Calculated properties

amorphous In-Ga-Zn-O (In:Ga:Zn = 1:4:1), Ga atom (bonded to 4 O; to 5 O without the defect; 2.45 Å from the defect) at an O vacancy holding two H (charge 0; as two H on metals; the missing O was bonded to 2 Ga and 1 Zn; nearest metals Ga at 1.8 Å, Ga at 2.4 Å, Zn at 2.6 Å, Ga at 3.0 Å and Ga at 3.6 Å) by HSE06 on r²SCAN geometries (remark: such values missed their lab check; a learned potential made the glass; includes a lasting rearrangement of the glass) → nuclear quadrupole coupling constant C_Q of ⁷¹Ga -25.9 MHz
O vacancy plus added NH near the interface between amorphous HfO2 and the amorphous In2O3 beneath it, at a depth of 5.4 Å in amorphous HfO2 from interface 1 by DFT-HSE06 (remark: one site in one model; the passivant doesn't stay bonded at the defect; includes a wider rearrangement of the stack; an unsure charge correction; its depth differs with its charge; this method missed its lab check) → Fermi level above the amorphous In2O3 VBM at which charge states +6 and +4 have equal formation energy 1.59 eV, Fermi level above the amorphous In2O3 VBM at which charge states +6 and 0 have equal formation energy 1.51 eV, Fermi level above the amorphous In2O3 VBM at which charge states +4 and 0 have equal formation energy 1.46 eV
cleavage of hydrogen from surface-bound CH3CH2CH3, with CH3CH2CH2 and H both staying adsorbed, on Mo5Si3(110) terminated by silicon by r²SCAN+rVV10//rev-vdW-DF2 (remark: not checked against measurements) → reaction energy at infinite separation of the adsorbed species -0.32 eV
ZrSi2 (Cmcm), Cl on Si's site near Si on Zr's site by DFT-r2SCAN (remark: another form has nearly the same energy) → defect relaxation volume (216-site supercell) 11.4 Å3, separation between the defect atom and its nearest Zr neighbour 2.72 Å, Q_Bader(Cl), defect atom -0.74 e
AlN, Si–Ca complex (SiAl–CaAl), charge +1, spin 1/2, about C1 symmetry, nucleus: Al with 4 N at 1.86 to 1.90 Å, 1.9 Å from the atom with the most spin, the lower in isotropic coupling's size of 2 such by DFT-HSE06 (remark: the isotropic part lacks core polarization) → aluminum-27 A-tensor principal value closest to zero -25.6 MHz, ²⁷Al principal hyperfine constant Aii (middle in magnitude) -27.7 MHz, principal ²⁷Al hyperfine coupling of largest magnitude -28.5 MHz
HfO2 (Pca21), N on O's site, on the O site with 4 Hf neighbours at a mean 2.18 Å, net spin 1 μB at charge 0 and 0 μB at charge -1, in a metastable form at charge 0 by DFT-r2SCAN (remark: such values missed their lab check) → emission linewidth at 0 K for electron capture by the 0 charge state 0.52 eV
O(2×1)/Mo(110) (θ = 0.50 ML, threefold hollow), reaction SiH3(NiPr2) → SiH3* + NiPr2* (dissociative adsorption), 1.12 nm² surface cell by RPBE//r²SCAN+rVV10 (remark: not checked against measurements) → reactant adsorption energy (negative if bound) 0.88 eV, ΔE_rxn from the separated reactants to the product 2.25 eV, E_rxn at the most stable site found (product vs. separated reactants) 1.07 eV
reaction Rh(acac)(cod)* + O* → Rh(cyclo[CH2CH2CHCHCH2CHCHCH])(acac)* + OH* on Rh(111) precovered with 7.6 O per nm², 1.57 nm² cell, acac: acetylacetonate, cod: 1,5-cyclooctadiene by harmonic transition-state theory on r²SCAN+rVV10//rev-vdW-DF2 (remark: the same calculation in rev-vdW-DF2 missed its lab check on clean surfaces' barriers; the layer rearranges into a higher form than its reference, and a lower one may exist; the layer has a lower arrangement that the search missed; the search may have missed a lower arrangement of the layer; the slab's lower magnetic state isn't used; may be too fast, as any rise to the separated fragments isn't counted) → log10 of the forward reaction rate per site in s⁻¹ at unit coverages and 200 °C -7.1, log10 of the forward reaction rate per site in s⁻¹ at unit coverages and 300 °C -3.8, log10 of the forward reaction rate per site in s⁻¹ at unit coverages and 400 °C -1.4
ZrSi (Cmcm), added Zr atom, having taken the site of one Si, which it pushed off by r²SCAN + dilute-defect thermodynamics (remark: not checked against measurements; may not be converged with the cell's size) → low-temperature effective formation energy at exact stoichiometry 8.22 eV
W5Si3 (I4/mcm), structure type W5Si3, tensile axis ∥ [100], other σij = 0 by DFT-r2SCAN → lateral strain ε_lat parallel to [010] at 15% axial extension -4.4 %, lateral strain ε_lat parallel to [010] at 17.5% axial extension -5.1 %, lateral strain ε_lat parallel to [010] at 20% axial extension -5.7 %, lateral strain ε_lat parallel to [010] at 22.5% axial extension -6.4 %, lateral strain ε_lat parallel to [010] at 25% axial extension -7.0 %
GaInZnO4 (R3m), Ir incorporated on the Zn sublattice (IrZn), ordered model, q = +3 by DFT-HSE06 (remark: its small supercell probably lowers the symmetry) → smallest eigenvalue of the on-site force-constant matrix of Ir 35.5 eV/Å², middle eigenvalue of the on-site force-constant matrix of Ir 54.4 eV/Å², maximum principal value of the onsite force-constant tensor Φii of the iridium atom 54.5 eV/Å²
amorphous In-Zn oxide (In:Zn = 1:5), O atom (bonded to 1 In and 2 Zn; to 1 In and 3 Zn without the defect; 1.69 Å from the defect) at interstitial H (charge -1; as a hydroxyl; nearest metals Zn at 2.4 Å, Zn at 2.4 Å, In at 2.6 Å, Zn at 2.7 Å and In at 2.9 Å) by LAK on r²SCAN geometries (remark: such values missed their lab check; a learned potential made the glass; it may ionize in a larger cell; metals trap two of the electrons, and in HSE06 such forms are almost never as stable as charge +1) → C_Q (e²qQ/h) of ¹⁷O -3.04 MHz